Computed values

Within r2SCAN meta-GGA, alumina (Al2O3) (No. 167) (corundum-type structure, in hydrostatic tension) is found to have an elastic modulus under equal triaxial loading (3B = 3 × bulk modulus) of 776 GPa.